Relaxed structures from a DFT study of these cases:
- bis(2,4-dimethylpentadienyl)ruthenium adsorbed on amorphous Al2O3 with 7.2 OH per nm²
- the reaction O-H* + Ru(dmpd)2 → O-Ru(dmpd)* + Hdmpd (Ru(dmpd)2 = bis(2,4-dimethylpentadienyl)ruthenium) on amorphous Al2O3 with 7.2 OH per nm²
- the reaction Ru(dmpd)2 → Ru(dmpd)* + dmpd* (Ru(dmpd)2 = bis(2,4-dimethylpentadienyl)ruthenium) on amorphous Al2O3 with 7.2 OH per nm²

They can include metastable forms and reference structures, such as a clean host or a free molecule. Learned potentials proposed many of the starting structures, and made any amorphous part.

A slab (Al72C14H50O122Ru), relaxed in r2SCAN+rVV10 with the first 104 atoms held:
259
Lattice="14.9465 0 0 -0.4733 14.8365 0 0 0 35" pbc="T T F"
H 10.179 3.767 6
H 2.469 11.185 6
H 1.038 0.044 6.198
H 8.275 7.462 6.198
H 3.041 3.541 6.731
H 10.277 10.959 6.731
O 0.355 0.411 6.761
O 10.582 3.503 6.828
O 7.592 7.829 6.761
O 2.872 10.921 6.828
H 12.92 3.476 7.071
H 5.21 10.894 7.071
O 3.419 3.941 7.52
O 10.655 11.36 7.52
H 5.532 0.909 7.611
H 12.769 8.327 7.611
O 12.959 4.206 7.703
H 6.51 6.627 7.696
O 5.249 11.624 7.703
H 13.746 14.045 7.696
O 0.908 3.279 7.923
O 9.609 5.759 7.856
O 8.144 10.697 7.923
O 1.899 13.177 7.856
O 2.869 1.349 8.008
O 5.553 1.782 8.013
O 10.106 8.767 8.008
O 12.79 9.2 8.013
O 9.796 0.95 8.106
Al 0.861 1.464 8.097
Al 9.611 2.621 8.104
O 7.967 3.343 8.13
Al 11.228 4.802 8.081
O 2.086 8.368 8.106
Al 8.097 8.882 8.097
Al 1.901 10.039 8.104
O 0.257 10.761 8.13
Al 3.518 12.22 8.081
O 6.422 5.827 8.281
O 13.659 13.245 8.281
Al 8.092 5.105 8.485
Al 0.382 12.523 8.485
Al 4.02 2.601 8.626
O 11.853 6.381 8.639
Al 11.257 10.019 8.626
O 4.143 13.8 8.639
O 14.058 1.818 8.656
O 6.348 9.236 8.656
Al 2.06 4.405 8.78
Al 10.14 7.227 8.85
Al 9.296 11.824 8.78
Al 2.43 14.646 8.85
Al 14.329 3.702 8.858
Al 6.62 11.12 8.858
O 3.364 5.818 9.201
O 10.6 13.236 9.201
Al 6.812 2.434 9.336
O 10.482 3.667 9.326
Al 14.048 9.853 9.336
O 2.772 11.086 9.326
Al 10.332 0.011 9.432
O 1.192 0.202 9.424
Al 2.622 7.429 9.432
O 8.428 7.62 9.424
O 5.396 3.583 9.509
O 0.506 5.039 9.528
Al 5.085 5.312 9.5
O 12.633 11.001 9.509
O 7.743 12.458 9.528
Al 12.322 12.73 9.5
O 2.82 3.28 9.972
O 10.057 10.698 9.972
Al 12.64 7.015 10.114
Al 4.93 14.433 10.114
O 6.635 0.832 10.174
Al 13.199 1.684 10.16
O 8.344 5.219 10.245
O 13.872 8.251 10.174
Al 5.489 9.102 10.16
O 0.634 12.638 10.245
O 11.574 0.961 10.329
O 3.864 8.38 10.329
O 13.266 3.426 10.36
O 5.556 10.844 10.36
O 3.74 0.205 10.503
O 10.977 7.623 10.503
O 8.234 2.634 10.619
O 0.524 10.052 10.619
Al 7.493 6.852 10.739
O 1.411 7.275 10.674
Al -0.216 14.27 10.739
O 8.648 14.694 10.674
Al 9.451 3.925 10.782
Al 1.741 11.344 10.782
O 5.783 6.028 10.955
O 13.02 13.446 10.955
O 13.334 5.786 11.122
O 5.624 13.205 11.122
Al 0.322 5.853 11.183
Al 7.559 13.271 11.183
O 14.385 0.993 11.252
O 6.675 8.411 11.252
Al 7.978 1.094 11.604
Al 0.268 8.512 11.604
Al 2.662 3.556 11.64
Al 9.893 10.965 11.642
Al 12.512 4.329 11.703
Al 4.803 11.744 11.701
O 10.707 4.468 11.952
O 2.995 11.887 11.954
Al 2.937 0.412 12.084
Al 11.044 0.926 12.082
Al 10.176 7.828 12.088
Al 3.351 8.338 12.081
O 1.127 4.372 12.198
O 8.62 6.931 12.21
O 8.361 11.799 12.188
O 0.902 14.362 12.234
O 4.008 4.337 12.493
O 11.235 11.757 12.494
O 9.548 1.713 12.563
O 2.829 2.1 12.57
O 0.154 6.92 12.625
O 1.852 9.114 12.563
O 10.043 9.513 12.575
O 7.375 14.342 12.617
O 12.36 2.044 12.669
Al 5.189 5.749 12.689
O 4.659 9.474 12.659
Al 12.408 13.178 12.696
O 6.635 1.699 12.769
O 13.868 9.105 12.754
Al 13.953 1.242 12.896
Al 6.251 8.664 12.899
O 3.736 6.924 13.064
O 10.944 14.344 13.061
O 11.381 7.19 13.179
O 3.658 14.608 13.185
O 6.644 4.773 13.328
O 13.889 12.199 13.288
O 12.705 4.538 13.511
O 6.238 7.074 13.538
O 4.995 11.959 13.51
O 13.456 14.492 13.539
Al 7.827 6.301 13.717
Al 0.093 13.703 13.729
Al 5.421 0.787 13.776
Al 6.646 3.114 13.835
Al 10.844 4.882 13.81
Al 12.663 8.203 13.783
Al 13.882 10.539 13.777
Al 3.128 12.301 13.804
Al 0.689 3.832 13.881
Al 7.926 11.272 13.869
O 14.485 2.506 13.963
Al 3.67 3.422 14.035
O 6.786 9.938 13.961
Al 10.924 10.874 14.052
Al 9.483 2.072 14.306
O 9.115 5.177 14.346
Al 0.355 6.874 14.331
Al 1.799 9.474 14.303
Al 7.572 14.308 14.321
O 1.406 12.603 14.373
O 5.058 2.446 14.502
Al 12.555 2.795 14.466
O 10.798 3.19 14.534
O 12.312 9.882 14.483
Al 4.856 10.226 14.458
O 3.097 10.608 14.534
H 0.959 11.628 14.641
H 8.694 4.268 14.662
O 0.397 10.396 14.706
O 8.078 2.942 14.799
O 2.063 3.088 14.782
O 0.12 5.2 14.809
O 9.308 10.57 14.785
O 7.347 12.632 14.801
O 9.483 0.352 14.866
O 3.944 5.071 14.892
Al 3.526 6.982 14.936
O 13.638 7.221 14.918
O 8.583 7.484 14.92
O 1.805 7.755 14.885
O 11.275 12.534 14.879
Al 10.72 14.402 14.936
O 5.912 14.642 14.916
O 1.251 0.01 15.034
Al 13.172 5.439 15.097
Al 5.461 12.863 15.09
O 12.291 1.1 15.192
O 4.608 8.535 15.167
O 11.397 5.767 15.344
O 3.688 13.181 15.341
Al 8.786 9.08 15.647
Al 1.515 1.642 15.694
H 11.507 12.459 15.822
O 13.118 3.797 15.94
H 4.011 5.027 15.865
Al 9.881 6.542 15.869
O 5.408 11.223 15.945
Al 2.134 13.885 15.857
H 4.997 8.387 16.038
H 12.51 1.023 16.13
H 13.758 11.812 16.101
H 13.942 3.419 16.326
H 6.212 10.835 16.349
O 2.972 0.815 16.439
O 10.29 8.327 16.356
H 13.486 13.567 16.503
O 3.696 6.645 16.678
O 10.723 14.107 16.689
O 0.36 2.342 16.782
O 7.583 9.625 16.777
C 13.637 12.56 16.881
H 3.654 1.124 17.035
H 10.872 8.637 17.052
H -0.316 10.102 17.224
H 1.36 10.496 17.23
H 10.11 14.593 17.239
O 9.178 5.899 17.293
H 12.571 10.12 17.35
O 1.773 12.953 17.311
H 3.244 7.146 17.355
H 2.358 12.19 17.353
H 14.441 14.741 17.496
H 0.1 1.861 17.571
H 9.325 4.992 17.556
H 7.446 9.121 17.581
H 1.629 8.005 17.762
H 11.108 11.022 17.789
C 0.471 10.476 17.891
C 12.922 12.12 18.038
C 12.152 10.827 18.07
H 0.003 7.622 18.241
C -0.306 14.636 18.549
C 0.937 8.065 18.609
Ru 0.035 12.436 18.564
H 0.896 0.495 18.966
C 0.72 9.497 18.987
H 12.16 10.371 19.062
C 12.95 12.915 19.214
H 1.31 7.449 19.428
C 13.724 14.093 19.466
H 2.434 11.998 19.724
H 12.423 12.516 20.076
C 0.72 9.961 20.234
C 1.501 12.348 20.158
C 0.512 11.403 20.514
H 1.58 13.277 20.72
H 13.618 0.822 20.781
C 13.663 14.698 20.845
H 0.873 9.306 21.092
H 0.188 0.063 21.239
H 13.594 11.269 21.635
H 13.123 14.075 21.554
C -0.33 11.636 21.746
H -0.355 12.682 22.038
H 0.116 11.077 22.578

A slab (Al72C14H50O122Ru), relaxed in r2SCAN+rVV10 with the first 104 atoms held:
259
Lattice="14.9465 0 0 -0.4733 14.8365 0 0 0 35" pbc="T T F"
H 10.179 3.767 6
H 2.469 11.185 6
H 1.038 0.044 6.198
H 8.275 7.462 6.198
H 3.041 3.541 6.731
H 10.277 10.959 6.731
O 0.355 0.411 6.761
O 10.582 3.503 6.828
O 7.592 7.829 6.761
O 2.872 10.921 6.828
H 12.92 3.476 7.071
H 5.21 10.894 7.071
O 3.419 3.941 7.52
O 10.655 11.36 7.52
H 5.532 0.909 7.611
H 12.769 8.327 7.611
O 12.959 4.206 7.703
H 6.51 6.627 7.696
O 5.249 11.624 7.703
H 13.746 14.045 7.696
O 0.908 3.279 7.923
O 9.609 5.759 7.856
O 8.144 10.697 7.923
O 1.899 13.177 7.856
O 2.869 1.349 8.008
O 5.553 1.782 8.013
O 10.106 8.767 8.008
O 12.79 9.2 8.013
O 9.796 0.95 8.106
Al 0.861 1.464 8.097
Al 9.611 2.621 8.104
O 7.967 3.343 8.13
Al 11.228 4.802 8.081
O 2.086 8.368 8.106
Al 8.097 8.882 8.097
Al 1.901 10.039 8.104
O 0.257 10.761 8.13
Al 3.518 12.22 8.081
O 6.422 5.827 8.281
O 13.659 13.245 8.281
Al 8.092 5.105 8.485
Al 0.382 12.523 8.485
Al 4.02 2.601 8.626
O 11.853 6.381 8.639
Al 11.257 10.019 8.626
O 4.143 13.8 8.639
O 14.058 1.818 8.656
O 6.348 9.236 8.656
Al 2.06 4.405 8.78
Al 10.14 7.227 8.85
Al 9.296 11.824 8.78
Al 2.43 14.646 8.85
Al 14.329 3.702 8.858
Al 6.62 11.12 8.858
O 3.364 5.818 9.201
O 10.6 13.236 9.201
Al 6.812 2.434 9.336
O 10.482 3.667 9.326
Al 14.048 9.853 9.336
O 2.772 11.086 9.326
Al 10.332 0.011 9.432
O 1.192 0.202 9.424
Al 2.622 7.429 9.432
O 8.428 7.62 9.424
O 5.396 3.583 9.509
O 0.506 5.039 9.528
Al 5.085 5.312 9.5
O 12.633 11.001 9.509
O 7.743 12.458 9.528
Al 12.322 12.73 9.5
O 2.82 3.28 9.972
O 10.057 10.698 9.972
Al 12.64 7.015 10.114
Al 4.93 14.433 10.114
O 6.635 0.832 10.174
Al 13.199 1.684 10.16
O 8.344 5.219 10.245
O 13.872 8.251 10.174
Al 5.489 9.102 10.16
O 0.634 12.638 10.245
O 11.574 0.961 10.329
O 3.864 8.38 10.329
O 13.266 3.426 10.36
O 5.556 10.844 10.36
O 3.74 0.205 10.503
O 10.977 7.623 10.503
O 8.234 2.634 10.619
O 0.524 10.052 10.619
Al 7.493 6.852 10.739
O 1.411 7.275 10.674
Al -0.216 14.27 10.739
O 8.648 14.694 10.674
Al 9.451 3.925 10.782
Al 1.741 11.344 10.782
O 5.783 6.028 10.955
O 13.02 13.446 10.955
O 13.334 5.786 11.122
O 5.624 13.205 11.122
Al 0.322 5.853 11.183
Al 7.559 13.271 11.183
O 14.385 0.993 11.252
O 6.675 8.411 11.252
Al 7.978 1.094 11.604
Al 0.268 8.512 11.604
Al 2.663 3.555 11.643
Al 9.898 10.973 11.644
Al 12.512 4.328 11.702
Al 4.801 11.747 11.701
O 10.707 4.464 11.953
O 2.995 11.884 11.953
Al 2.941 0.412 12.088
Al 11.049 0.923 12.083
Al 10.175 7.832 12.088
Al 3.344 8.336 12.083
O 1.128 4.374 12.198
O 8.618 6.935 12.214
O 8.362 11.797 12.193
O 0.911 14.352 12.208
O 4.004 4.34 12.507
O 11.238 11.765 12.507
O 9.549 1.703 12.568
O 2.823 2.101 12.579
O 0.151 6.919 12.62
O 1.844 9.116 12.565
O 10.054 9.519 12.573
O 7.38 14.34 12.62
O 12.362 2.047 12.663
Al 5.19 5.751 12.69
O 4.653 9.462 12.664
Al 12.42 13.179 12.686
O 6.634 1.696 12.77
O 13.873 9.11 12.76
Al 13.956 1.245 12.897
Al 6.249 8.662 12.898
O 3.726 6.92 13.069
O 10.961 14.344 13.066
O 11.379 7.196 13.178
O 3.67 14.604 13.177
O 6.64 4.771 13.334
O 13.883 12.197 13.314
O 12.704 4.533 13.512
O 6.235 7.072 13.536
O 4.99 11.957 13.513
O 13.469 14.492 13.532
Al 7.826 6.301 13.723
Al 0.111 13.717 13.708
Al 5.422 0.785 13.781
Al 6.645 3.11 13.836
Al 10.837 4.871 13.81
Al 12.656 8.211 13.783
Al 13.885 10.535 13.8
Al 3.13 12.297 13.808
Al 0.688 3.838 13.88
Al 7.92 11.262 13.874
O 14.485 2.512 13.963
Al 3.669 3.428 14.048
O 6.771 9.936 13.96
Al 10.911 10.868 14.055
Al 9.481 2.06 14.311
O 9.109 5.164 14.337
Al 0.344 6.876 14.322
Al 1.782 9.478 14.303
O 1.399 12.59 14.35
Al 7.573 14.297 14.325
O 5.058 2.448 14.503
Al 12.556 2.796 14.459
O 10.797 3.179 14.534
O 12.308 9.887 14.485
Al 4.849 10.216 14.459
O 3.09 10.602 14.531
H 0.974 11.663 14.638
H 8.691 4.262 14.656
O 8.073 2.924 14.804
O 2.058 3.109 14.799
O 0.115 5.203 14.812
O 0.375 10.365 14.765
O 9.296 10.55 14.784
O 7.343 12.623 14.808
O 1.33 0.049 14.92
O 9.492 0.337 14.877
O 3.945 5.082 14.919
Al 3.502 6.981 14.939
O 13.631 7.219 14.906
O 8.574 7.467 14.94
O 1.784 7.759 14.884
O 11.19 12.522 14.925
Al 10.735 14.404 14.939
O 5.913 14.636 14.92
Al 13.166 5.437 15.097
Al 5.45 12.857 15.098
O 12.308 1.1 15.175
O 4.594 8.52 15.179
O 11.394 5.755 15.335
O 3.674 13.176 15.348
Al 1.535 1.629 15.67
Al 8.809 9.063 15.668
O 13.114 3.792 15.944
H 3.977 5.022 15.89
Al 9.902 6.556 15.884
O 5.405 11.212 15.945
H 11.224 12.438 15.896
Al 2.129 13.903 15.872
H 12.6 0.998 16.089
H 4.919 8.409 16.081
H 13.917 3.404 16.349
O 10.312 8.314 16.349
H 6.215 10.831 16.343
O 3.007 0.837 16.414
O 3.572 6.678 16.701
O 10.787 14.136 16.712
O 0.34 2.188 16.801
O 7.617 9.629 16.802
H 12.151 10.904 16.829
H 13.906 10.603 16.907
H 10.942 8.627 17.025
H 3.616 1.13 17.091
H 12.99 7.258 17.207
H 10.176 14.647 17.242
O 9.24 5.894 17.327
H 3.009 7.185 17.285
H 1.141 12.318 17.321
O 1.424 13.233 17.291
H 9.336 4.964 17.522
H 10.487 10.685 17.521
H 0.146 1.636 17.561
H 7.449 9.094 17.58
H 0.194 9.494 17.609
C 11.554 10.774 17.718
C 14.288 10.14 17.803
H 0.261 7.263 17.95
C 12.557 7.396 18.194
H 11.599 6.908 18.322
C 11.845 11.475 18.932
C -0.008 7.025 18.982
Ru 12.618 9.402 19.035
C 14.291 10.819 19.05
H 0.098 5.941 19.096
C 13.512 7.414 19.26
H 10.519 13.078 19.303
H 10.485 7.718 19.548
C 13.139 11.528 19.503
H 9.794 11.5 19.572
H 0.704 7.506 19.655
H 1.199 11.613 19.741
C 10.709 12.079 19.706
H 1.117 9.855 19.786
C 10.853 8.601 20.05
C 0.542 10.765 19.959
H 10.064 9.288 20.348
H 13.21 11.989 20.485
C 13.186 7.89 20.557
H 10.924 12.169 20.772
C 11.975 8.556 20.926
H 0.264 10.813 21.013
H 14.009 7.958 21.265
C 11.952 9.294 22.237
H 11.292 10.159 22.176
H 12.945 9.63 22.54
H 11.559 8.642 23.023

A slab (Al72C14H50O122Ru), relaxed in r2SCAN+rVV10 with the first 104 atoms held:
259
Lattice="14.9465 0 0 -0.4733 14.8365 0 0 0 35" pbc="T T F"
H 10.179 3.767 6
H 2.469 11.185 6
H 1.038 0.044 6.198
H 8.275 7.462 6.198
H 3.041 3.541 6.731
H 10.277 10.959 6.731
O 0.355 0.411 6.761
O 10.582 3.503 6.828
O 7.592 7.829 6.761
O 2.872 10.921 6.828
H 12.92 3.476 7.071
H 5.21 10.894 7.071
O 3.419 3.941 7.52
O 10.655 11.36 7.52
H 5.532 0.909 7.611
H 12.769 8.327 7.611
O 12.959 4.206 7.703
H 6.51 6.627 7.696
O 5.249 11.624 7.703
H 13.746 14.045 7.696
O 0.908 3.279 7.923
O 9.609 5.759 7.856
O 8.144 10.697 7.923
O 1.899 13.177 7.856
O 2.869 1.349 8.008
O 5.553 1.782 8.013
O 10.106 8.767 8.008
O 12.79 9.2 8.013
O 9.796 0.95 8.106
Al 0.861 1.464 8.097
Al 9.611 2.621 8.104
O 7.967 3.343 8.13
Al 11.228 4.802 8.081
O 2.086 8.368 8.106
Al 8.097 8.882 8.097
Al 1.901 10.039 8.104
O 0.257 10.761 8.13
Al 3.518 12.22 8.081
O 6.422 5.827 8.281
O 13.659 13.245 8.281
Al 8.092 5.105 8.485
Al 0.382 12.523 8.485
Al 4.02 2.601 8.626
O 11.853 6.381 8.639
Al 11.257 10.019 8.626
O 4.143 13.8 8.639
O 14.058 1.818 8.656
O 6.348 9.236 8.656
Al 2.06 4.405 8.78
Al 10.14 7.227 8.85
Al 9.296 11.824 8.78
Al 2.43 14.646 8.85
Al 14.329 3.702 8.858
Al 6.62 11.12 8.858
O 3.364 5.818 9.201
O 10.6 13.236 9.201
Al 6.812 2.434 9.336
O 10.482 3.667 9.326
Al 14.048 9.853 9.336
O 2.772 11.086 9.326
Al 10.332 0.011 9.432
O 1.192 0.202 9.424
Al 2.622 7.429 9.432
O 8.428 7.62 9.424
O 5.396 3.583 9.509
O 0.506 5.039 9.528
Al 5.085 5.312 9.5
O 12.633 11.001 9.509
O 7.743 12.458 9.528
Al 12.322 12.73 9.5
O 2.82 3.28 9.972
O 10.057 10.698 9.972
Al 12.64 7.015 10.114
Al 4.93 14.433 10.114
O 6.635 0.832 10.174
Al 13.199 1.684 10.16
O 8.344 5.219 10.245
O 13.872 8.251 10.174
Al 5.489 9.102 10.16
O 0.634 12.638 10.245
O 11.574 0.961 10.329
O 3.864 8.38 10.329
O 13.266 3.426 10.36
O 5.556 10.844 10.36
O 3.74 0.205 10.503
O 10.977 7.623 10.503
O 8.234 2.634 10.619
O 0.524 10.052 10.619
Al 7.493 6.852 10.739
O 1.411 7.275 10.674
Al -0.216 14.27 10.739
O 8.648 14.694 10.674
Al 9.451 3.925 10.782
Al 1.741 11.344 10.782
O 5.783 6.028 10.955
O 13.02 13.446 10.955
O 13.334 5.786 11.122
O 5.624 13.205 11.122
Al 0.322 5.853 11.183
Al 7.559 13.271 11.183
O 14.385 0.993 11.252
O 6.675 8.411 11.252
Al 7.978 1.094 11.604
Al 0.268 8.512 11.604
Al 2.661 3.56 11.641
Al 9.897 10.975 11.644
Al 12.505 4.334 11.705
Al 4.808 11.744 11.711
O 10.702 4.448 11.957
O 2.998 11.878 11.954
Al 2.931 0.418 12.082
Al 11.051 0.908 12.079
Al 10.182 7.833 12.093
Al 3.342 8.337 12.084
O 1.128 4.372 12.201
O 8.618 6.954 12.205
O 8.361 11.798 12.199
O 0.905 14.356 12.215
O 4.01 4.335 12.502
O 11.242 11.76 12.503
O 9.551 1.699 12.565
O 2.814 2.106 12.576
O 0.147 6.917 12.62
O 1.841 9.116 12.57
O 10.065 9.526 12.583
O 7.386 14.338 12.616
O 12.356 2.023 12.677
Al 5.189 5.757 12.683
O 4.656 9.455 12.664
Al 12.426 13.165 12.691
O 6.672 1.699 12.785
O 13.88 9.111 12.776
Al 13.957 1.236 12.897
Al 6.256 8.651 12.902
O 3.721 6.914 13.061
O 10.95 14.331 13.07
O 11.386 7.201 13.182
O 3.667 14.616 13.157
O 6.651 4.768 13.308
O 13.886 12.188 13.324
O 12.692 4.517 13.515
O 6.234 7.055 13.522
O 4.994 11.95 13.524
O 13.468 14.485 13.539
Al 7.847 6.299 13.722
Al 0.115 13.713 13.72
Al 5.421 0.777 13.75
Al 6.604 3.128 13.794
Al 10.809 4.865 13.832
Al 12.663 8.204 13.796
Al 13.888 10.529 13.832
Al 3.128 12.276 13.807
Al 0.683 3.824 13.882
Al 7.914 11.259 13.882
O 14.479 2.503 13.962
Al 3.656 3.427 14.044
O 6.77 9.931 13.961
Al 10.907 10.841 14.041
Al 9.515 2.038 14.294
Al 0.339 6.866 14.324
Al 1.774 9.467 14.313
O 1.395 12.578 14.346
Al 7.564 14.277 14.319
O 9.147 5.245 14.363
O 5.057 2.446 14.471
Al 12.558 2.784 14.462
O 12.307 9.877 14.504
Al 4.849 10.208 14.453
O 3.087 10.589 14.535
O 10.793 3.164 14.555
H 0.973 11.661 14.65
O 8.089 2.985 14.791
O 2.057 3.099 14.804
H 8.492 3.939 14.818
O 0.11 5.191 14.807
O 0.372 10.349 14.804
O 9.294 10.554 14.791
O 7.34 12.615 14.831
O 1.345 0.045 14.943
O 9.467 0.343 14.879
O 3.95 5.07 14.912
Al 3.503 6.975 14.929
O 13.632 7.21 14.923
O 1.785 7.743 14.881
O 11.204 12.503 14.916
Al 10.728 14.386 14.935
O 5.908 14.637 14.873
O 8.484 7.505 14.958
Al 13.159 5.425 15.098
O 12.287 1.081 15.191
O 4.594 8.507 15.169
Al 5.447 12.854 15.158
O 3.665 13.172 15.318
O 11.408 5.736 15.366
Al 1.565 1.626 15.705
Al 8.795 9.07 15.677
Al 9.815 6.468 15.78
O 13.121 3.77 15.946
H 3.972 5.025 15.886
H 11.221 12.438 15.887
Al 2.155 13.921 15.883
O 5.391 11.181 15.952
H 12.491 1.02 16.133
H 4.87 8.407 16.089
H 13.93 3.385 16.343
O 10.317 8.277 16.268
O 3.041 0.842 16.444
H 6.203 10.811 16.357
H 5.793 1.349 16.692
O 3.59 6.676 16.693
O 10.735 14.112 16.705
O 0.361 2.194 16.818
O 7.655 9.672 16.848
H 10.964 8.537 16.923
H 5.009 14.417 16.927
H 3.594 1.073 17.202
H 10.004 14.474 17.206
O 9.138 5.862 17.253
H 2.958 7.103 17.27
O 1.515 13.219 17.32
H 1.439 12.267 17.384
H 9.054 2.81 17.546
H 0.165 1.669 17.595
C 6.177 1.831 17.577
H 5.948 2.893 17.617
H 7.412 9.083 17.566
H 9.59 5.149 17.702
C 5.239 13.865 17.82
H 4.602 13.008 18.015
C 7.476 1.491 18.073
H 7.597 11.967 18.236
C 7.865 0.156 18.365
C 8.443 2.586 18.429
C 6.554 13.832 18.36
H 7.919 3.508 18.682
H 8.83 0.039 18.856
C 7.085 12.574 18.991
H 3.028 0.383 19.185
H 9.115 2.312 19.244
Ru 5.916 0.596 19.351
H 6.266 11.972 19.386
H 2.855 13.003 19.562
H 7.79 12.784 19.796
C 3.8 0.737 19.864
H 3.585 1.704 20.292
C 3.351 13.133 20.524
C 3.913 14.524 20.645
H 6.759 2.986 20.695
H 4.112 12.361 20.652
C 5.992 2.224 20.8
H 5.007 2.63 20.982
H 2.594 12.989 21.301
C 6.412 1.01 21.415
C 5.093 14.694 21.416
H 8.489 1.54 21.508
H 5.502 13.793 21.866
C 7.785 0.88 22.016
H 7.689 14.694 21.966
H 7.761 1.183 23.067
